crystal & symmetry & method & result \\
\hline
Mg2 N1 Sb3 Sn2 & C2 & r2SCAN & formation energy -0.18 eV atom⁻¹ \\
InAs/Cd0.75Mg0.25Se on InAs(110) & - & HSE06 + SOC & hole barrier from the first layer into the second layer 1.01 eV; calculated energy gap of the first layer 0.300 eV; calculated energy gap of the second layer 1.84 eV \\